Within r2SCAN+rVV10, CH$_3$F adsorbed on Ir(111)-(2×2)-O with 0.25 ML O in fcc hollows (adsorbed as the whole molecule, 0.98 per square nanometre) (remark: not checked against measurements) is found to have an adsorption energy (negative if bound) of -0.49 eV.
SiBr2Cl2 adsorbed on Si/Ti-terminated C54-TiSi2(131) (axes a < b < c) was studied in optB88-vdW//rev-vdW-DF2 (remark: the same calculation in rev-vdW-DF2 missed its lab check; some starts fell apart, so it may be short-lived), where its adsorption energy (negative if bound) equals -0.98 eV and its formation energy (against HCl(g), SiH4(g), HBr(g) and H2(g)) equals -4.14 eV.
AlMe2Cl adsorbed on bare α-MoO3(010) (adsorbed as the whole molecule, 0.77 per square nanometre) was studied in rev-vdW-DF2//r2SCAN+rVV10 (remark: not checked against measurements; the gap nearly closes, so it's sensitive to the cell and method; counts from the monomer, though the vapour can be largely dimers; at best metastable, as a reacted form is lower in r2SCAN+rVV10), where its adsorption energy (negative if bound) equals -0.78 eV.
AlMe2(OiPr) adsorbed on 4H-SiC(0001), with one OH on each top Si atom (adsorbed as the whole molecule, 1.02 per square nanometre) was studied in RPBE-D3//r2SCAN+rVV10 (remark: not checked against measurements; an idealized termination; counts from the monomer, though the vapour can be largely dimers), where its adsorption energy (negative if bound) equals -1.12 eV.
aniline adsorbed on Si(111), with one Cl on each top Si atom (adsorbed as the whole molecule, 0.87 per square nanometre) was studied in HSE06-D3//r2SCAN+rVV10 (remark: not checked against measurements), where its adsorption energy (negative if bound) equals -0.43 eV.
Within RPA@PBEsol//r2SCAN+rVV10, AlMe3 adsorbed on α-cristobalite SiO2(101) with 4.9 Cl per nm² (adsorbed as the whole molecule, 0.61 per square nanometre) (remark: not checked against measurements; counts from the monomer, though the vapour can be largely dimers; at best metastable, as a reacted form is lower in r2SCAN+rVV10) is found to have an adsorption energy (negative if bound) of -0.27 eV.
Within RPBE//rev-vdW-DF2, CH$_2$ICHO on Ru(0001) (remark: the same calculation in rev-vdW-DF2 missed its lab check; some starts fell apart, so it may be short-lived) is found to have an adsorption energy (negative if bound) of -0.59 eV and a formation energy (against H2O(g), CH4(g), HI(g) and H2(g)) of 2.84 eV.
O$_2$ adsorbed on fluorinated anatase TiO$_2$(101), with 5.2 terminal F and 5.2 bridging F per nm² (adsorbed as the whole molecule, 0.86 per square nanometre) was studied in rev-vdW-DF2//r2SCAN+rVV10 (remark: not checked against measurements), where its adsorption energy (negative if bound) equals -0.09 eV.
TiCl$_4$ on wurtzite ZnO(0001) fluorinated with 5.6 nm⁻² bridging F (adsorbed as the whole molecule, 0.92 per square nanometre) was studied in r2SCAN+rVV10 (remark: not checked against measurements; partly dissociated, with a bond stretched by over 18%; the slab has an unscreened polarization field; a bond of the surface opens), where its adsorption energy (negative if bound) equals -2.44 eV.
Within r2SCAN+rVV10, BCl$_3$ adsorbate on NH$_2$/NH-terminated β-Si$_3$N$_4$(0001) (6.0 NH$_2$ nm⁻², 6.0 NH nm⁻²) (adsorbed as the whole molecule, 0.67 per square nanometre) (remark: not checked against measurements) is found to have an adsorption energy (negative if bound) of -1.67 eV.
Cl$_2$(ads) on Si$_{0.5}$Ge$_{0.5}$(100)-(2×1)-H, with two H per dimer, one on each atom (adsorbed as the whole molecule, 0.82 per square nanometre) was studied in HSE06-D3//r2SCAN+rVV10 (remark: not checked against measurements; one random arrangement of the alloy; at best metastable, as a reacted form is lower in r2SCAN+rVV10), where its adsorption energy (negative if bound) equals -0.30 eV.
Within ωB97M-V//r2SCAN+rVV10, C$_2$H$_4$ on amorphous HfO$_2$ with 6.7 OH/nm² (adsorbed as the whole molecule, 0.84 per square nanometre) (remark: not checked against measurements; one small patch, and a learned potential made the glass) is found to have an adsorption energy (negative if bound) of -0.55 eV.
Within RPA+rSE@PBEsol//r2SCAN+rVV10, HCl/freestanding 1L-MoS$_2$ with V_S in the top S plane at a concentration of 1 per 16 sites of that plane (adsorbed as the whole molecule, 0.72 per square nanometre) (remark: not checked against measurements) is found to have an adsorption energy (negative if bound) of -0.20 eV.
MeNCH2 adsorbed on hydroxylated α-Al2O3(0001), with 15.3 bridging OH per nm² (adsorbed as the whole molecule, 0.73 per square nanometre) was studied in r2SCAN+rVV10 (remark: not checked against measurements), where its adsorption energy (negative if bound) equals -0.51 eV.
RuCl3 adsorbed at the Ru/Si-terminated (110) face of CsCl-type RuSi was studied in rev-vdW-DF2 (remark: this method missed its lab check), where its adsorption energy (negative if bound) equals -4.37 eV and its formation energy (against Ru(s), HCl(g) and H2(g)) equals -1.65 eV.
Within RPBE-D3//r2SCAN+rVV10, CF2 adsorbed on bare rutile SnO2(110) (coverage 0.78 per nm², intact) (remark: not checked against measurements; electrons probably enter the slab's conduction band, so it's sensitive to the cell and method; a lower structure may have been missed; depends on the slab's thickness; a bond of the surface opens) is found to have an adsorption energy (negative if bound) of -2.76 eV.
thiophene adsorbed on diamond(100)-(2×1), with one H on each dimer atom (adsorbed as the whole molecule, 0.99 per square nanometre) was studied in HSE06-D3//r2SCAN+rVV10 (remark: not checked against measurements), where its adsorption energy (negative if bound) equals -0.41 eV.
Within rev-vdW-DF2, CH$_3$CH(CH$_3$)NCHCH$_3$* on Si-terminated CoSi$_2$(111) (remark: this method missed its lab check) is found to have an adsorption energy (negative if bound) of -1.26 eV and a formation energy (against CH4(g), NH3(g) and H2(g)) of 3.26 eV.
Within r2SCAN+rVV10, H$_2$O on clean Cu(110) (adsorbed as the whole molecule, 0.93 per square nanometre) (remark: this method missed its lab check) is found to have an adsorption energy (negative if bound) of -0.62 eV.
AlCl on Rh(111) was studied in RPBE//rev-vdW-DF2 (remark: the same calculation in rev-vdW-DF2 missed its lab check), where its adsorption energy (negative if bound) equals -2.87 eV and its formation energy (against Al(s), HCl(g) and H2(g)) equals -2.53 eV.
SiI3CH3 adsorbed on Si-terminated ZrSi2(021) (axes c < a < b) was studied in r2SCAN+rVV10//rev-vdW-DF2 (remark: the same calculation in rev-vdW-DF2 missed its lab check), where its adsorption energy (negative if bound) equals -0.74 eV and its formation energy (against CH4(g), SiH4(g), HI(g) and H2(g)) equals -2.78 eV.
Within r2SCAN+rVV10, CH3 adsorbed on TiN(111), with a full layer of NH in the places of the next N (coverage 1.08 per nm², intact) (remark: not checked against measurements; an idealized termination; at best metastable, as a reacted form is lower in r2SCAN+rVV10; a bond of the surface opens) is found to have an adsorption energy (negative if bound) of -1.30 eV.
Within r2SCAN+rVV10//rev-vdW-DF2, Al(CH3)2Cl adsorbed on Al/Rh-terminated RhAl(110) (remark: the same calculation in rev-vdW-DF2 missed its lab check) is found to have an adsorption energy (negative if bound) of -1.86 eV and a formation energy (against Al(s), CH4(g), HCl(g) and H2(g)) of -1.64 eV.
Within optB88-vdW//rev-vdW-DF2, CpH adsorbed on Ni/Si-terminated NiSi(010) (axes b < a < c) (remark: the same calculation in rev-vdW-DF2 missed its lab check) is found to have an adsorption energy (negative if bound) of -2.23 eV and a formation energy (against CH4(g) and H2(g)) of 3.75 eV.
BCl3 adsorbed on GaN(0001), with OH on three in four of the top Ga atoms and H2O on the rest (coverage 0.95 per nm², intact) was studied in RPBE-D3//r2SCAN+rVV10 (remark: not checked against measurements; the slab has an unscreened polarization field; the surface is metastable, as it has a lower form; at best metastable, as a reacted form is lower in r2SCAN+rVV10; a bond of the surface opens), where its adsorption energy (negative if bound) equals -1.16 eV.
HBr on the unpassivated (111) face of bixbyite-phase In$_2$O$_3$ (adsorbed as the whole molecule, 0.56 per square nanometre) was studied in HSE06-D3//r2SCAN+rVV10 (remark: not checked against measurements; at best metastable, as a reacted form is lower in r2SCAN+rVV10), where its adsorption energy (negative if bound) equals -0.49 eV.
Within RPBE//rev-vdW-DF2, SiCl4 adsorbed on Si-terminated NiSi2(111) precovered with 2.6 Me-amd per nm² (1.54 nm² cell, Me-amd: N,N'-dimethylacetamidinate) (remark: the same calculation in rev-vdW-DF2 missed its lab check on clean surfaces) is found to have an adsorption energy (negative if bound) of 1.04 eV.
Within r2SCAN+rVV10, SiCl$_2$ adsorbed on a bare RuAl(110) slab (adsorbed as the whole molecule, 1.00 per square nanometre) (remark: this method missed its lab check; at best metastable, as a reacted form is lower in r2SCAN+rVV10) is found to have an adsorption energy (negative if bound) of -3.69 eV.
Within optB88-vdW//rev-vdW-DF2, MoO$_2$Cl$_2$ adsorbed on the Si-terminated (10$\bar{1}$1) surface of hexagonal MoSi$_2$ (remark: the same calculation in rev-vdW-DF2 missed its lab check) is found to have an adsorption energy (negative if bound) of -3.32 eV and a formation energy (against Mo(s), HCl(g), H2O(g) and H2(g)) of -4.16 eV.
AlMe2(OiPr) adsorbed on bare amorphous InGaZnO4 (adsorbed as the whole molecule, 0.86 per square nanometre) was studied in ωB97M-V//r2SCAN+rVV10 (remark: not checked against measurements; one small patch, and a learned potential made the glass; counts from the monomer, though the vapour can be largely dimers), where its adsorption energy (negative if bound) equals -3.42 eV.
Within rev-vdW-DF2, Si3H8 adsorbed on Ni-terminated δ-Ni2Si(100) (axes b < a < c) (remark: this method missed its lab check; an adsorbate has partly split) is found to have an adsorption energy (negative if bound) of -3.50 eV and a formation energy (against SiH4(g) and H2(g)) of -3.34 eV.
SiCl4 adsorbed on InP(100)-(2×2), ending in P dimers with one H each (coverage 0.72 per nm², intact) was studied in HSE06-D3//r2SCAN+rVV10 (remark: not checked against measurements; at best metastable, as a reacted form is lower in r2SCAN+rVV10), where its adsorption energy (negative if bound) equals -0.67 eV.